DFT results

Within r2SCAN+rVV10//rev-vdW-DF2, Ir(acac)(CO)2 adsorbed on Ir(111) precovered with 11.2 Al per nm² (1.61 nm² cell, acac: acetylacetonate) (remark: the same calculation in rev-vdW-DF2 missed its lab check on clean surfaces; the surface itself rearranges; a bond is so stretched that an adsorbate may be little more than its pieces; the layer rearranges into a higher form than its reference, and a lower one may exist; it may split as it lands; the search may have missed a lower arrangement of the layer; it binds differently on the clean surface) is found to have an adsorption energy penalty vs. the clean surface (positive = weaker binding) of -0.87 eV.